Compound, Space group, Method, Thin-film extinction coefficient (k) at λ = 633 nm, Film refractive index at 633 nm
Cd3SiP2S2, No. 115, "r2SCAN with the gap of HSE06, with independent particles", 0.06, 2.76